DFT results

Al3PAs2 (Imm2) (uniaxial strain ε = +1% along [010]) was studied in LDA, where its electron effective mass equals 0.34 m_e. lead zirconium titanium oxide (Pb2ZrTiO6) (Pmm2) (initialized in orthorhombic Pmm2) was studied in GGA-PBE, where its lattice constant a equals 4.034 Å, its lattice constant b equals 7.986 Å, its density equals 7.519 g/cm³, its mean distance to the nearest neighbour equals 2.044 Å and its shortest distance from Pb to another atom equals 2.488 Å. Within LDA, CsCl-type YRh (remark: without LO-TO splitting) is found to have a highest zone-center phonon of 151 cm-1. Within r2SCAN+rVV10, Pb2ZrGeO6 (Amm2) is found to have a transverse speed of sound in a polycrystal of 2.428 km/s and an elastic Debye temperature of 339.3 K.